InCl₃* on bixbyite In₂O₃(111) fluorinated to 10.1 F per nm², adsorbed as the whole molecule, 0.56 per square nanometre by r²SCAN+rVV10 (remark: one of several forms of this termination; a bond of the surface opens) → shortest Cl-In bond length between adsorbate and surface 2.55 Å, shortest In-F bond length between adsorbate and surface 2.06 Å, largest change in d(In–Cl) from the free to the adsorbed molecule 0.159 Å